DFT results

With r²SCAN molecular dynamics, we obtain for the recoil ejection of MoBr2 from the surface of initially bare Mo(110), then modified (added Br: 7.2 per nm²) (kick along the outward normal to the group MoBr2 as a whole with ligands that it shared with its neighbours, which has 10 Mo-Mo and 4 Br-Mo bonds to the surface and whose Mo lies 2.08 Å below the highest atom, 0.84 nm² cell at 0 K) (remark: not checked against measurements) an estimated kinetic energy of outward center-of-mass motion of escaped MoBr2 for a recoil of 9.642 eV of 0.24 eV and an estimated kinetic energy of outward center-of-mass motion of escaped MoBr2 for a recoil of 13.57 eV of 4.16 eV.